| compound | space group | system | method | result |
|---|---|---|---|---|
| Sn5TeSe4 | C2/m | - | r2SCAN+rVV10 | nearest neighbours (Sn–Se) 2.93 Å; nearest neighbours (Sn–Te) 3.11 Å |
| TlTb2 | Pmmn, orthorhombic | - | DFT (r2SCAN) | colour CIELAB (L*) 75; colour CIELAB (a*) 0.00; colour CIELAB (b*) 4; colour CIELAB (C*) 4 |
| UHgTl2I6 | P1, triclinic | - | r2SCAN+U shifted to the HSE06 gap | refractive index at 589 nm (at 36° from b) 2.10; refractive index at 589 nm (at 28° from c) 2.20; refractive index at 589 nm (at 54° from b) 2.21 |
| SnEr3K3S8 | R-3m, rhombohedral | 119Sn Mössbauer resonance | r2SCAN+rVV10 | isomer shift against CaSnO3 or SnO2 (Sn) 1.07 mm/s; quadrupole splitting (Sn) 0.07 mm/s; field gradient Vzz (Sn) -0.84 ×10²¹ V/m²; field gradient's asymmetry (Sn) 0.00 |